First-principles data

Formula; Symmetry; Case; Method; Remark; Result
chalcopyrite magnesium germanium phosphide; -; temperature: 100; Boltzmann equation in the hybrid HSE06; -; "direction-averaged lattice thermal conductivity κ_lat at 100 K from the HSE06 phonon BTE 109.70 W/m·K; lattice thermal conductivity along the least conductive direction at 100 K (BTE, HSE06) 105.36 W/m·K; κL anisotropy (max/min) at 100 K from the HSE06 phonon BTE 1.12; HSE06-BTE average phonon linewidth normalized by frequency at 100 K 0.13 %; off-diagonal share of the lattice thermal conductivity at 100 K in an HSE06 BTE calculation 0.19 %"
orthorhombic Nb₃N₂; No. 71; temperature: 100; Boltzmann equation in the hybrid HSE06; "without scattering by electrons; metallic, and in good metals electrons carry most of the heat; the lattice part leaves out scattering by electrons, so may be too high"; "direction-averaged lattice thermal conductivity κ_lat at 100 K from the HSE06 phonon BTE 90.43 W/m·K; lattice thermal conductivity along the least conductive direction at 100 K (BTE, HSE06) 71.59 W/m·K; κL anisotropy (max/min) at 100 K from the HSE06 phonon BTE 1.40"